Q: What does r2SCAN+D3(BJ) give for monoclinic S2Se2SnTi (Cm) (m/n superlattice, m = 1, n = 1)?
A: The volume per atom is 23 Å3/atom.